germanium at the coincidence-lattice interface between the (110) face of Mo and the (0001) face of Ru, substituting on the most compressed Mo site, solute coverage 1 atom/1.05 nm², coincidence of 15:16 surface cells, twist angle 24.7°, in-plane strain in Ru of 3% and 0.9%
functional: r2SCAN
remark: not checked against measurements; an idealized interface, with no sites tried inside the Ru
solute segregation energy, referenced to a substitutional site in bulk Mo (negative values favour segregation): -0.32 eV

Sc at the Σ7 (321)/[-111] symmetric tilt GB in bcc Mo, most open Mo substitutional site, solute coverage 1/0.93 nm⁻²
functional: r2SCAN
remark: this method missed its lab check
solute segregation energy, referenced to a substitutional site in bulk Mo (negative values favour segregation): -0.76 eV

antimony at the coincidence-lattice interface between the (001) faces of Mo and TiN, substituting for Mo 1.2 Å from the interface plane, one solute atom per 0.79 nm², matched at 8:9 surface cells, rotated by 45°, TiN strained by -0.7% and -0.7%
functional: r2SCAN
remark: not checked against measurements; an idealized interface, with no sites tried inside the TiN
solute segregation energy, referenced to a substitutional site in bulk Mo (negative values favour segregation): -1.07 eV

Cr at the Mo/β-Si₃N₄ coincidence phase boundary, (110) plane of Mo against (0001) plane of β-Si₃N₄, areal solute density 1/1.05 nm⁻², commensurate 15:2 surface cells, θ = 19.5°, ε(Si₃N₄) = 3.6%, 1.5%
functional: RPBE
remark: not checked against measurements; an idealized interface, with no sites tried inside the Si3N4
minimum segregation energy over all sites, relative to a substitutional site in bulk Mo (negative if bound): -0.38 eV